Simulation summary

Formula	Method	Remark	Periphery-diffusion hopping rate per path along the foot of the step at 25 °C [s⁻¹]	Periphery-diffusion hopping rate per path along the foot of the step at 100 °C [s⁻¹]	Periphery-diffusion hopping rate per path along the foot of the step at 250 °C [s⁻¹]	Periphery-diffusion hopping rate per path along the foot of the step at 400 °C [s⁻¹]
Cu/Cu(111), single adatom at an A-type step with alternating Cu and Ni edge atoms	transition-state theory on PBEsol with r²SCAN+rVV10's prefactor	the same calculation in r2SCAN+rVV10 missed its lab check on barriers; the added element's arrangement is assumed	270000	7.5e+06	3.3e+08	2.7e+09
single Ru adatom at the triangular-microfacet B-type step edge of Ru(0001), W-substituted at every third edge site	transition-state theory on PBEsol	the same calculation in r2SCAN+rVV10 missed its lab check on barriers; the added element's arrangement is assumed	0.35	120	100000	4.1e+06
Rh/Rh(111), single adatom at a B-type step with alternating Rh and Ta edge atoms	transition-state theory on r²SCAN+rVV10 with PBEsol's prefactor	this method missed its lab check on barriers; the slab's magnetism may be an artefact; the added element's arrangement is assumed	0.039	22	30000	1.6e+06